According to r²SCAN+rVV10, La2PTe (R-3m) has a d$_{NN}$(La–P) of 2.99 angstrom and a d$_{NN}$(La–Te) of 3.28 angstrom.
According to r²SCAN, hexagonal Ti$_{6}$IrAs$_{2}$ (P-62m, #189) (remark: metallic, and in good metals electrons carry most of the heat) has a Pugh's ratio B/G of 1.95, a longitudinal wave speed c$_{L}$ of 5.83 km s⁻¹, a transverse speed of sound of 3.22 km s⁻¹, a mean sound velocity v$_{m}$ of 3.59 km s⁻¹, a T$_{D}$ of 422 K and a minimum lattice thermal conductivity of 1.1 W m-1 K-1.
According to HSE06, cubic CeFeF$_{6}$ (Fm-3m, #225) has a calculated E$_{g}$^dir of 5.05 eV.
According to r²SCAN, orthorhombic Li$_{6}$Sr$_{3}$Ta$_{2}$O$_{11}$ (Pmma, #51) has an incompressibility of 102 GPa.